Calculations on erbium replacing hafnium in CdI2-type hafnium(IV) sulfide (with the pure elements as reservoirs) with HSE06 (remark: a hybrid suits this metal reservoir poorly; the guest's 4f shell is frozen; not checked against measurements) yield a formation energy for E$_F$ in the middle of the band gap of 0.12 eV, a q minimizing the formation energy E$_f$(q) at E$_F$ = E$_g$/2 above the VBM of -1 e and an E$_{form}$ at the VBM (q = -1) of 1.05 eV.
Calculations on Te-site Pb in free-standing 2H-MoTe$_2$ single layer with rev-vdW-DF2 (remark: such values missed their lab check) yield a transition level ε(+/0) measured from the VBM of 0.07 eV, a donor ionization energy (+/0) of 1.04 eV, a charge-state transition energy E(+1/0) on the absolute vacuum scale of -5.01 eV, an acceptor ionization energy (0/−) of 0.77 eV, a transition level ε(0/−) measured down from the CBM of 0.34 eV and a charge-state transition energy E(0/-1) on the absolute vacuum scale of -4.31 eV.
Calculations on an O atom (in C4H10O2Sb; bonded to C and Sb; one of 2 alike) of the adsorbed product of the step Si-H* + Sb(OEt)3 → Si-Sb(OEt)2* + EtOH on H–Si(100)(2×1) with one Si–H bond per dimer atom (coverage 0.85 per nm²) with r2SCAN on r2SCAN+rVV10 geometries (remark: the product may have lower forms) yield a ground-state partial charge on O from Bader analysis of -1.18 e.
With optB88-vdW//rev-vdW-DF2, we obtain for Al(CH$_3$)I$_2$* → Al(CH$_3$)I* + I* on Mo(110) (remark: the same calculation in rev-vdW-DF2 missed its lab check) an apparent activation barrier, referenced to the gas-phase reactant of -3.89 eV.
With r2SCAN with HSE06 band edges, we obtain for Bi on Dy's site in Dy2O3 (Ia-3) (on the 8a site with 6 O neighbours at a mean 2.28 Å) a zero-phonon transition energy for electron capture by the q = +2 defect of 3.67 eV, a reorganization energy for electron capture by the q = +2 defect of 1.16 eV, an average phonon energy for electron capture in charge state +2 of 68 meV, a lower bound on the HR factor for electron capture at charge +2 of 17.1, a classical electron capture barrier ΔE$_b$ (initial charge +2) of 1.35 eV and a full width at half maximum of the emission band at 300 K for electron capture at charge +2 of 0.71 eV.
Calculations on a vacant oxygen site adjacent to hydrogen in an interstitial position in monoclinic hafnium(IV) oxide (on the O site with 3 Hf neighbours at a mean 2.08 Å, net spin 0 μB at charge +1 and 1 μB at charge 0) with HISS (remark: one charge is never the lowest (negative U); from an extrapolated curve; such barriers missed their lab check, and real ones can be far lower) yield a classical e⁻ capture barrier (CCD curve crossing, q$_{initial}$ = +1) of 0.03 eV and a Marcus-theory energy barrier to electron capture, initial charge +1 of 0.04 eV.
With r²SCAN, we obtain for Sb_Al at the Al core of the 30° Shockley partial dislocation in aluminium antimonide (F$\bar{4}$3m, no. 216) (Burgers vector 1/6⟨112⟩, line along ⟨110⟩, glide plane (111), core structure: glide set, with its core atoms paired along the line, one defect per 17.5 Å of line) a nearest-neighbour distance of Sb in the bulk, charge state +1 of 2.91 Å, a q_Löwdin(Sb), bulk, defect charge +1 of 0.20 e and a local magnetic moment of Sb in the bulk host, charge state +1 (Hirshfeld partitioning) of 0.05 μB.
Calculations on a Ga atom (neighbours O at 1.78, 1.83 and 1.87 Å; nearest metal Ga at 3.00 Å; 1.4 Å from the defect) with the most spin in its sphere at an O vacancy with one H 3.9 Å away (charge 0; as H on metal; the missing O was bonded to 1 In and 2 Ga; the metals nearest to the vacant site are Ga at 1.4 Å, In at 2.2 Å, In at 2.5 Å, In at 2.6 Å and In at 3.6 Å) in In-Ga-O in the amorphous phase (In:Ga at. ratio 3:1) with HSE06 on r2SCAN geometries (remark: a learned potential made the glass; this form is never the stable one in HSE06) yield a s contribution to the local spin moment in the PAW sphere of 0.061 electrons, a p spin population ρ$_p$ inside the atom's PAW sphere of 0.096 electrons and a d component of the site-projected spin magnetisation (PAW sphere) of 0.014 electrons.
Calculations on the removal of one surface atom as RuI3(g) on initially bare Ru(10-10), after adsorbing 6.5 I per nm² (0.92 nm² cell) with rev-vdW-DF2//r2SCAN+rVV10 (remark: not checked against measurements; an upper bound; its electronic state is in doubt; r2SCAN+rVV10's magnetism here may be an artefact) yield a ΔE$_{removal}$ at the most favorable site found, with any ligands drawn from the surface of 9.07 eV.
Calculations on thermal ALD of Rh on the Rh(100) surface from alternating pulses of [RhCl(CO)$_2$]2 and O$_2$ (doses: 10 Pa for 2 s then 100 Pa for 10 s, with 5 s purges) with a mean-field microkinetic model on r2SCAN+rVV10//rev-vdW-DF2 (worse than guessing on published processes) (remark: this model missed its lab check; the model has no sink for the precursor's carbon, so any that stays limits growth; saturation is unsure, as dense layers rebuild the surface; self-limited growth) yield a net per-cycle Rh growth at 200 °C of 10 atoms/nm² and a net per-cycle Rh growth at 300 °C of 12 atoms/nm².
With harmonic transition-state theory on optB88-vdW//rev-vdW-DF2, we obtain for Pt(cod)* → Pt* + cod* on Pt(111) (cod: 1,5-cyclooctadiene) (remark: the same calculation in rev-vdW-DF2 missed its lab check on barriers; a much lower path may exist; DFT didn't follow the whole path) a log₁₀ of the forward rate constant k$_f$ (s⁻¹) at 200 °C of -10.9, a log₁₀ of the forward rate constant k$_f$ (s⁻¹) at 300 °C of -7.0, a log₁₀ of the forward rate constant k$_f$ (s⁻¹) at 400 °C of -4.2 and a lg(k$_{rev}$/s⁻¹) at 300 °C, site-normalised, unit coverages of 3.9.
With PBEsol, we obtain for the perovskite phase of GdScO$_3$ ((110) film at +2% biaxial strain, space group Pnma, pseudocubic axes a ≤ b, single domain at 0 K and fixed strain) (remark: not checked against measurements) a minimum principal static relative permittivity of 21.8, an intermediate principal static dielectric constant of 24.7 and a maximum static dielectric eigenvalue ε$_{max}$ of 29.7.
Calculations on P on Si's site next to a vacancy of Hf in HfSiO4 (I41/amd) (in its lowest form at each charge) with r²SCAN (remark: not checked against measurements) yield a lowest diagonal component of the elastic dipole tensor in its principal axes, for charge state -3 and a Fermi level at the valence band edge (positive if it swells the crystal) of 8.9 eV, an intermediate principal component of the defect elastic dipole in charge state -3, Fermi energy at the valence-band maximum, positive for a defect that expands the host of 13.2 eV and a P$_{max}$(q = -3, E$_F$ = E$_{VBM}$), largest eigenvalue of the elastic dipole tensor (positive = expansion) of 13.3 eV.
With rev-vdW-DF2, we obtain for an ordered monolayer of the carboxylic acid C8H8O2 (R-COOH → RCOO* + H*, R = benzyl, H* on a surface anion) on uncoated wurtzite-phase ZnO (10$\bar{1}$0) (2.98 molecules per nm², 1 per cell) (remark: not checked against measurements) a reaction energy per molecule relative to the uncoated surface and gas-phase molecules (negative = favorable) of -2.68 eV and a ΔE$_{rxn}$ per unit area (vs uncoated surface + gas, negative if exothermic) of -8.0 eV/nm².
With PBEsol, we obtain for Al_5/RuAl(110) (clean surface) (lowest heaped or upright form) a minimum intra-cluster Al-Al bond length of 2.54 Å, a distance to the nearest surface Ru atom of 2.38 Å, a cluster charge by Bader (QTAIM) partitioning of 3.58 e, a net Hirshfeld spin moment of the cluster of 0.0 μB and an E$_{adh}$ (vs. isolated cluster at its as-adsorbed geometry, positive if bound) of 13.43 eV.
With DD-PBE0 on HSE06 geometries, we obtain for Mg on Si's site next to vanadium (V, which isn't a vacancy) on Si's site in 4H-SiC (P63mc) (4H polytype, charge 0, spin 1/2, on the hexagonal site of Si and the quasi-cubic site of Si, about C1 symmetry, nucleus: Si with 4 C at 1.85 to 1.89 Å, 1.85 Å from the atom with the most spin, the lower in isotropic coupling's size of 2 such) an atomic spin population (Voronoi partitioning) of 0.002 electrons.